DFT results

Calculations on monoclinic ordered Hf0.5Ti0.5F4 [P2, No. 3] with DFT (LDA) (remark: doubtful: it includes the strain energy of another functional's geometry) yield a formation energy of -3.66 eV per atom. Calculations on trigonal Ti3SrBa2O9 [P-3m1, No. 164] (-2% uniaxial strain parallel to [11-20]) with DFT-PBE yield a lattice constant a of 5.658 Å, a lattice constant c of 6.959 Å, a density of 5.666 g/cm³, a mean distance to the nearest neighbour of 2.148 Å, a shortest distance from O to its first shell of neighbours of 1.979 Å and a longest distance from O to its first shell of neighbours of 2.022 Å. With DFT-PBEsol, we obtain for tetragonal Hf2ZrPb3O9 [P4mm, No. 99] a volume of 14.2 Å³ per atom. Calculations on orthorhombic ordered Hf0.5Ti0.5GeSi [F222, No. 22] ((010) in-plane biaxial strain of +1.6%) with DFT-PBE yield a lattice constant a of 5.128 Å, a lattice constant b of 8.612 Å, a lattice constant c of 9.054 Å, a density of 7.106 g/cm³, a mean distance to the nearest neighbour of 2.688 Å and a shortest distance from Ti to its first shell of neighbours of 2.709 Å. Calculations on NbTaB2 [P4/mmm] (on the lattice of NbTaC2) with DFT (LDA) yield a calculated band gap of 0.00 eV. With DFT-PBEsol, we obtain for a sheet of Sb2S3 (-1% biaxial strain in its plane) a mean distance to the nearest neighbour of 2.687 Å, a height between the outermost atoms of 6.534 Å, a shortest distance from Sb to its first shell of neighbours of 2.645 Å and a longest distance from Sb to its first shell of neighbours of 2.855 Å. Calculations on ScCu2InO4 [P2/m] (-1% biaxial strain in the (001) plane) with mBJ (remark: doubtful) yield a hole mass (harmonic mean over directions) of 4.746 m_e. Calculations on a sheet of HfZr2S6 (+1.5% uniaxial strain in its plane, at right angles to a shortest lattice vector) with DFT (LDA) yield an ionization potential of 6.51 eV. Calculations on WCo7 [Pmm2] (+1.5% biaxial strain in the (100) plane, other dimensions held) with DFT-PBE yield a density of states within about 0.2 eV of the Fermi level of 1.106 states/eV per atom, a spin polarisation near the Fermi level of -37.77 %, a largest spin moment on one atom of 1.672 μB and a mean in-plane stress, positive in tension of 6.921 GPa. With DFT-PBEsol, we obtain for γ-silicon nitride a density of 4.011 g/cm³, a mean distance to the nearest neighbour of 1.806 Å, a lattice constant a of 7.745 Å and a mean distance from the Si site to its first shell of neighbours of 1.854 Å. Experiment gives it a density of 3.93 g/cm³ (cubic spinel, approximate, high-pressure phase metastable at ambient pressure) and a = 7.8 Å (γ, powder, X-ray diffraction). Calculations on hexagonal AlBaAsO3F2 [P-62c, No. 190] with PBE+D4 yield a calculated band gap of 2.36 eV. With PBE+U, we obtain for orthorhombic titanium orthosilicate [Cmmm, No. 65] a hole mass (harmonic mean over directions) of 1.767 m_e. Calculations on a free-standing 2D crystal of ordered As2Se1.5S1.5 (uniaxially strained by +1% along a shortest lattice vector) with DFT-PBE (remark: doubtful) yield an ionization potential of 5.36 eV. With DFT-PBE, we obtain for monoclinic gallium(III) telluride [Cc, No. 9] a hole mass (harmonic mean over directions) of 0.206 m_e. Experiment gives Ga2Te3 (α, cubic, F-43m) a hole mass of 0.23 m_e. Calculations on orthorhombic AsInS2Te [Imm2, No. 44] with DFT-PBE (remark: doubtful: the gap is so narrow that the bands may be inverted) yield a mean electron effective mass of 0.45 electron masses. Calculations on trigonal tin dioxide [P3121, No. 152] with GW (G₀W₀@PBE) yield a calculated band gap of 3.33 eV. When SnO2 (phase not stated) is measured, the band gap is 3.6 eV (macroscopic bulk). With DFT (LDA), we obtain for In2AlAsSb2 [Imm2] a volume of 29.7 Å³ per atom. With DFT-PBEsol, we obtain for hexagonal Fe2AsBr [P-6m2, No. 187] (AFM, alternating (10-10) planes) a volume of 17.4 Å³ per atom. Calculations on trigonal cadmium selenide [P3221, No. 154] with PBE+D3(BJ) yield a shear modulus (Hill average) of 17.05 GPa, a Young's modulus (Hill average) of 40.82 GPa, an elastic constant C11 of 40.06 GPa, an elastic constant C12 of 3.41 GPa and an elastic constant C13 of 14.80 GPa. When CdSe (P63mc) is measured, the shear modulus is 15 GPa (polycrystal, 298 K) and the Young's modulus is 42 GPa. Calculations on rock-salt titanium carbide with MEAM (force field) (remark: without LO-TO splitting) yield a highest zone-center phonon frequency of 695 cm⁻¹. With DFT-r2SCAN, we obtain for hexagonal HgCaGeSb2 [P-6m2, No. 187] a lattice constant a of 4.547 Å, a lattice constant c of 17.17 Å, a density of 6.014 g/cm³, a mean distance to the nearest neighbour of 2.824 Å, a shortest distance from Hg to its first shell of neighbours of 2.788 Å and a longest distance from Hg to its first shell of neighbours of 2.868 Å. Calculations on monoclinic Ni3CoGe2Si2 [Pm, No. 6] ((001) in-plane biaxial strain of +1%) with DFT-r2SCAN yield a density of states within about 0.2 eV of the Fermi level of 0.268 states/eV per atom. With DFT-PBE, we obtain for orthorhombic PbMg [Pmma, No. 51] ((001) in-plane biaxial strain of +3%) a lowest optical phonon at the zone centre (negative if imaginary) of 14.27 cm⁻¹. Calculations on orthorhombic BeSiCO [I212121, No. 24] with DFT-PBEsol yield a lattice constant a of 4.242 Å, a lattice constant b of 4.293 Å, a lattice constant c of 7.996 Å, a density of 2.970 g/cm³ and a mean distance to the nearest neighbour of 1.768 Å.